Compound & Functional & r(La-N), leaving ligand, reactant geometry [angstrom] & Total Wiberg-Mayer bond order to the leaving ligand & Relaxed bond force constant k_relaxed for the bond that dissociates [N/m] & Bader charge of the leaving ligand in the reactant [e] & Unrelaxed electronic dissociation energy [kJ mol⁻¹] \\
\hline
the gas-phase reaction LaCp3(NH3) → LaCp3 + NH3 & PBE0-D3(BJ) & 2.686 & 0.35 & 56 & 0.05 & 85 \\